Calculated properties

## SrCaAl2O5 [Cm, #8]
TPSSh results
remark: doubtful: it includes the strain energy of another functional's geometry
enthalpy of mixing ΔH_mix from the Ima2 end members Ca2Al2O5 and Sr2Al2O5: 13.08 meV per atom